1. t-ZrO₂ (100) slab in vacuum (P42/nmc, 8 cation layers), indexed on a 3.6 × 3.6 × 5.2 Å cell, 1×2 cell, bare: r2SCAN+rVV10 (remark: the same calculation in HSE06 missed its lab check; it may have no barrier to the lower form; only metastable; the k-mesh can miss a band edge) bulk-referenced ionization potential on the side with the higher vacuum level 7.09 eV, ionization energy from the bulk VBM at the surface with the lower vacuum level 6.68 eV
2. free-standing (010) slab of polar orthorhombic (Pca21) HfO₂ with 8 cation layers, polar axis c, in-plane lattice relaxed, with areas as cut, bare: HSE06 on r2SCAN+rVV10 geometries (remark: not checked against measurements; the k-mesh can miss a band edge) IP (average of both sides) 8.19 eV, mean electron affinity of the two faces 2.82 eV, calculated band gap (counting any surface states) 5.38 eV